gaseous Ir(Me-amd)(C2H4)2 (name: (N,N'-dimethylacetamidinato)bis(ethylene)iridium) was studied in ωB97X-D3(BJ), where its shortest Ir–N bond length (central atom to ligand) equals 2.081 Å, its center-to-ligand d_max(Ir–N) equals 2.086 Å, its Ir–C distance (center to ligand) equals 2.097 Å, its C2H4-Ir-C2H4 angle equals 96 degrees, its smallest C2H4-Ir-N angle equals 100 degrees and its largest C2H4-Ir-N angle equals 164 degrees.
Within RPBE//rev-vdW-DF2, the reaction MoCp2Cl* → MoCpCl* + (Cp)* on Mo(110) (remark: further bonds break past the saddle; the top lies below the separated reactants or products) is found to have a reaction barrier measured from the adsorbed reactant of -0.01 eV.
Within scalar-relativistic r²SCAN, an isolated pair of neutral As and Hf atoms (lowest electronic state found, head-on collision, by centre-of-mass energy) (remark: not checked against measurements; lacks spin-orbit coupling, which matters here) is found to have an internuclear separation at closest approach for E = 1 eV of 1.831 Å, an internuclear separation at closest approach for E = 3 eV of 1.764 Å, an internuclear separation at closest approach for E = 10 eV of 1.616 Å, an internuclear separation at closest approach for E = 30 eV of 1.403 Å and an internuclear separation at closest approach for E = 100 eV of 1.132 Å.
Within PBE0-D3(BJ)//ωB97X-D3(BJ), gaseous BBr3(py) (name: tribromo(pyridine)boron) (remark: not checked against measurements) is found to have a vertical IP of 8.80 eV, an adiabatic ionization potential of 8.53 eV, an electron affinity at the fixed neutral geometry of 1.14 eV, an adiabatic electron affinity (EA_a) of 1.57 eV and a vertical detachment energy of the anion of 1.80 eV.
Al on Ti's site in Ti in P63/mmc was studied in PBEsol on r²SCAN geometries (remark: not checked against measurements), where its solution energy of Al relative to bulk Al equals -0.89 eV.
Within PBEsol, wurtzite AlN co-doped with Be (16.7% of cation sites) and Hf (16.7% of cation sites) (zero stress, one Al32Be8Hf8N48 special quasirandom structure (SQS), single-domain) (remark: the same calculation in r2SCAN+rVV10 missed its lab check) is found to have a piezoelectric strain coefficient d33 of 17.0 pm/V, a piezoelectric strain coefficient d31 of -6.3 pm/V, a piezoelectric strain coefficient d15 of -1.8 pm/V and an effective thin-film piezoelectric constant d33,f, clamped in plane, along c of 10.43 pm/V.
Within transition-state theory on rev-vdW-DF2//r²SCAN+rVV10, trichloro(cyclopentadienyl)hafnium adsorbed on a full inhibitor layer of acetylacetone (enol) (bound by Hacac → C5H7O2* + ½ H2; 2.7 per nm²), less one molecule per cell, on bare Cu(111) surface (1.48 nm² surface unit cell) (remark: not checked against measurements; the inhibitors move aside, over an unknown barrier; with estimated vibrations) is found to have an Arrhenius activation energy of molecular desorption at 250 °C of 0.61 eV, a log10 of the first-order rate constant for molecular desorption in s⁻¹ at 150 °C of 10.9 and a log10 of the first-order rate constant for molecular desorption in s⁻¹ at 250 °C of 12.3.
Within HSE06-D3(BJ)//r²SCAN+rVV10, MoO2Cl2 adsorbed on a full inhibitor layer of butylphosphonic acid (bound by BuPO3H2 + OH* → PC4H10O3* + H2O; 4.7 per nm²), less one molecule per cell, on a-Ta2O5 with a surface OH coverage of 4.7 per nm² (1.27 nm² surface unit cell) (remark: not checked against measurements; one patch of a glass that a learned potential made; the reference layer relaxed to a lower form; the slab has a lower form) is found to have an adsorption energy of the intact molecule, negative when bound of -1.30 eV.
An O atom (bonded to 3 Ga; 2.71 Å from the defect) at an O vacancy holding one H (charge -1; as H on metal; the missing O was bonded to 1 In, 1 Ga and 1 Zn; nearest metals Ga at 1.8 Å, Zn at 1.9 Å, In at 2.6 Å, Ga at 2.8 Å and Ga at 3.4 Å) in low-density a-InGaZnO4 model with ρ = 5.53 g·cm⁻³ was studied in HSE06 on r²SCAN geometries (remark: such values missed their lab check; a learned potential made the glass; metals trap two of the electrons, and in HSE06 such forms are almost never as stable as charge +1), where its electric quadrupole coupling constant C_Q of the O-17 nucleus equals 5.21 MHz.
F substitutional at the S site of freestanding single-layer 1T-HfS2 was studied in r²SCAN+rVV10, where its thermodynamically stable charge state with the Fermi level at mid-gap equals 1 e.
gaseous TMCTS (name: 2,4,6,8-tetramethylcyclotetrasiloxane) was studied in ωB97M-V without VV10//ωB97X-D3(BJ), where its electric dipole moment equals 0.97 D and its mean electronic polarisability at zero frequency equals 22.2 Å3.
the gas-phase reaction HfCl4(PMe3) → HfCl4 + PMe3 was studied in ωB97M(2)//PBE0-D3(BJ) (remark: not checked against measurements), where its bond dissociation energy at 298 K (as an enthalpy) equals 101.3 kJ/mol.
Within ωB97M-V//ωB97X-D3(BJ), the dissociative attachment of a free electron to MoFCl4 (gas phase, products MoCl4⁻ and F) (remark: not checked against measurements) is found to have a thermochemical threshold at 0 K of 0.28 eV.
NH3 adsorbed on the Ru(0001) surface was studied in detailed balance with unit sticking on optB88-vdW//rev-vdW-DF2 (remark: the same calculation in rev-vdW-DF2 missed its lab check on binding energies), where its log10 k_des(200 °C) in s⁻¹ equals 3.9, its log10 k_des(300 °C) in s⁻¹ equals 5.8 and its log10 k_des(400 °C) in s⁻¹ equals 7.2.
Within r²SCAN-D4//ωB97X-D3(BJ), the ligand redistribution B(CH3)3(g) + Zn(C2H5)2(g) → B(CH2CH3)(CH3)2(g) + Zn(C2H5)(CH3)(g) (remark: not checked against measurements) is found to have a relative enthalpy ΔH of the singlet TS in step 2 of 2 at 298 K (separated reactants as zero) of 1.7 kJ/mol.
Within r²SCAN+rVV10, polar orthorhombic (Pca21) HfO2 with Al on 3.12% of the cation sites, Gd on 3.12% of the cation sites and compensating vacancies on 1.56% of the O sites (stress-free, one quasi-random Hf30AlGdO63 cell, uniform polarization reversal through the tetragonal structure) (remark: the tetragonal structure is distorted; 4f levels left out) is found to have a transition-state cell volume normalised by the number of cation sites of 33.58 Å3 and a theoretical bandgap (at the transition state) of 4.8 eV.
A Si antisite on the N site (SiN) in β-trisilicon tetranitride (N site with Si coordination number 3 and average bond distance 1.73 Å, supercell moment 1 μB for charge +2, 0 μB for charge +1) was studied in HISS (remark: such values missed their lab check), where its vertical emission energy for radiative electron capture at charge state +2 equals 5.02 eV and its vertical absorption energy for exciting a valence band electron to the defect at charge +2 equals 1.60 eV.
Within r²SCAN ΔSCF, an O atom (bonded to 3 Ti at 2.08 to 2.16 Å, 1 Al at 2.11 Å and 1 Hf at 2.15 Å; bonded to the added Al; 1.2 Å outside the electrode's outer plane that the polarization points towards) at Al on N's site (in the electrode's outer plane that the polarization points towards) in a stack of orthorhombic-phase Hf0.5Zr0.5O2 with TiN(111) top and bottom electrodes and 5.6 O atoms added per nm² (remark: atoms' shifts narrowly missed their lab check; one small model of the interface; the oxide has a head-to-head domain wall; includes a wider rearrangement of the stack; atoms move off their sites) is found to have a ΔE_B(O 1s) relative to the same atom in the defect-free system of 0.48 eV.
gaseous ZrF4(thf)⁻ (doublet, anion of: tetrafluoro(tetrahydrofuran)zirconium) was studied in ωB97X-D3(BJ) (remark: the ion is at best metastable), where its shortest Zr–F bond length (central atom to ligand) equals 1.984 Å, its center-to-ligand d_max(Zr–F) equals 2.037 Å, its zirconium–oxygen distance equals 2.553 Å, its narrowest F–Zr–F angle equals 93 deg, its widest angle at zirconium between two Zr–F bonds equals 156 deg and its smallest angle subtended at zirconium by its fluorine and oxygen neighbours equals 74 deg.
Within PBEsol, wurtzite-structure Zn0.67Mg0.33O with 12.5% cation-site occupancy by gallium and 6.25% charge-compensating metal-site vacancies (zero stress, one Zn23Mg16Ga6O48 special quasirandom structure (SQS), single-domain) (remark: the same calculation in r2SCAN+rVV10 missed its lab check) is found to have a piezoelectric strain coefficient d33 of 26.8 pm/V, a piezoelectric strain coefficient d31 of -11.0 pm/V, a piezoelectric strain coefficient d15 of -10.4 pm/V and an effective thin-film piezoelectric constant d33,f, clamped in plane, along c of 12.40 pm/V.
Within ωB97X-D3(BJ), gaseous GeF4(NMe3) (name: tetrafluoro(trimethylamine)germanium) is found to have a zero-point energy E_ZP of 3.682 eV.
Within r2SCAN, an In atom (bonded to 5 O; 3.95 Å from the defect) at an O vacancy holding one H (charge +1; as H on metal; the missing O was bonded to 2 In and 1 Ga; nearest metals In at 2.0 Å, In at 2.2 Å, Ga at 2.9 Å, In at 3.3 Å and In at 3.9 Å) in amorphous InGaZnO_x (In/Ga/Zn molar ratio 4/1/1) (remark: not checked against measurements; a learned potential made the glass; includes a lasting rearrangement of the glass; without the cell's charged background, about 0.2 eV higher per unit of positive charge; with the core hole its sign may differ) is found to have an initial-state ΔBE(In 1s) vs. the In mean in the defect-free film of 0.28 eV and an initial-state indium 1s core-electron binding energy minus that of the same atom without the defect of 0.02 eV.
Within HSE06 on r²SCAN+rVV10 geometries, Y in place of Hf at the 180° domain wall on (010) in polar orthorhombic (Pca21) Hf0.5Zr0.5O2 (with the tetragonal pattern reversed and the polar layers in register, which is locally Pbca, cations ordered in planes that alternate along c, charge -1, defect at (0, 0, 0) of the non-polar parent's cell, one defect per 53 Å² of wall, wall moving with oxygen crossing the cation plane) (remark: not checked against measurements; uncorrected for its images' field, which can attract the wall) is found to have an energy barrier for the DW to step through the point defect, easy direction of motion of 0.966 eV, a domain-wall step barrier through the defect, harder direction of 0.992 eV, a highest overall energy barrier for domain-wall motion past the defect in the easier direction of 0.966 eV and a highest overall energy barrier for domain-wall motion past the defect in the harder direction of 0.992 eV.
the gas-phase dissociation InH2(OEt) → InH2 + OEt was studied in r²SCAN-D4//ωB97X-D3(BJ) (remark: not checked against measurements; a structure keeps a stray imaginary mode), where its dissociation energy at 0 K equals 3.10 eV.